Calculated properties

r2SCAN+rVV10 with HSE06 band edges predicts that an interstitial nickel atom in ordered InAs0.25P0.75 (space group P-43m, #215) (ordered alloy, at the chemical-potential limit that minimizes the defect formation energy, μ_Ni = -0.51 eV referenced to the element) (remark: a lower state may be missing; not checked against measurements) has an E_f(q = +2, E_F = E_VBM) of 1.41 eV, an E_f(q = +1, E_F = E_VBM) of 1.31 eV, an E_f(q = 0, E_F = E_VBM) of 1.87 eV and an E_form (E_F at midgap) of 1.87 eV. r2SCAN with HSE06 band edges gives S on F's site in α-AlF3 (space group R-3c) (in the growth that favours it most, with chemical potentials relative to the elements of 0 eV for S and -4.13 eV for F) (remark: an unsure finite-size correction; not checked against measurements) an E_f(q = +3, E_F = E_VBM) of -6.46 eV. r2SCAN with HSE06 band edges predicts that phosphorus on the yttrium site in YAG (yttrium aluminium garnet) (under the most favourable growth conditions for the dopant, Δμ_P = 0 eV and Δμ_Y = -4.25 eV relative to the elemental phases) (remark: not checked against measurements) has an E_f(q = -1, E_F = E_VBM) of 9.55 eV and an E_f(q = -2, E_F = E_VBM) of 14.37 eV. r2SCAN with HSE06 band edges gives Ag on Ga's site in luzonite Ga3AlAs4 (space group P-43m) (an ordered alloy, in the growth that favours it most, with chemical potentials relative to the elements of 0 eV for Ag and -0.9 eV for Ga) (remark: not checked against measurements) an E_f(q = 0, E_F = E_VBM) of 1.80 eV, an E_f(q = -1, E_F = E_VBM) of 2.22 eV, an E_f(q = -2, E_F = E_VBM) of 3.03 eV and an E_form (E_F at midgap) of 1.36 eV.